Computed values

## LaRuNiGa2 (P4/nmm), neutral Ru-on-Ga antisite defect (Ru_Ga) (5-fold site), 30 atoms per supercell, pure elements as reference
GGA-PBEsol results
defect formation enthalpy ΔHf: 1.56 eV

## BaPdSb2 (Cmcm)
r2SCAN+D3(BJ)+SOC results
remark: doubtful
electronic density of states near the Fermi level (within about 0.2 eV): 0.306 states/eV per atom

## Sc2Co3Pt (R-3m), Zn substituting for Co, 16.7% Zn
HSE12s results
electronic density of states near the Fermi level (within about 0.4 eV): 0.366 states/eV per atom
spin polarisation of the electronic states near the Fermi level: -2.66 %
net μ_spin per cell: 7.398 Bohr magnetons
max. atomic spin moment ms: 2.197 Bohr magnetons

## Sc3Co2Si3 (Cmcm), Zn substitutional on Si (Zn_Si) (next to 3 Co, 5 Sc and 1 Si), substitution level 1/18
r2SCAN meta-GGA results
energy of substitution: 1.50 eV

## MgHfN2 (Fdd2)
HSE06 hybrid DFT results
average volume per atom: 13.9 Å³/atom

## La2Pd2SiAs (P-6m2), (11-20) surface, 10.7 Å film
GGA-PBEsol results
electronic density of states near the Fermi level (within about 0.2 eV): 0.658 states/eV per atom

## Pd2Sn3 (P63/mmc), Ag substitutional on Pd (Ag_Pd), substitution level 1/12
r2SCAN+SOC results
remark: doubtful: it includes the strain energy of another functional's geometry
energy of substitution: 1.36 eV

## TiZr2TaSe8 (C2/m)
r2SCAN+D3(BJ) results
unit-cell edge length a: 25.38 Å
unit-cell parameter b: 3.653 Å
cell parameter along the c axis: 6.329 Å

## LaGe (Cmcm), (100) slab, slab thickness = 4.5 Å
r2SCAN meta-GGA results
surface formation energy: 1.21 J/m²

## L12 Pd3Cu, (111) slab, slab thickness = 11.0 Å
r2SCAN meta-GGA results
electronic density of states near the Fermi level (within about 0.2 eV): 1.092 states/eV per atom

## CrPd6Ga (P4/mmm), Co substitutional on Pd (Co_Pd) (next to 4 Cr and 8 Pd), substitution level 1/24
GGA-PBEsol results
energy of substitution: 0.69 eV

## galena (PbS) (Fm-3m), Re substitutional on Pb (Re_Pb), substitution level 1/16
GGA-PBEsol results
remark: doubtful: the moment doesn't fit the electron count, so bands are partly filled on this k-mesh
net μ_spin per cell: 2.654 Bohr magnetons
max. atomic spin moment ms: 1.689 Bohr magnetons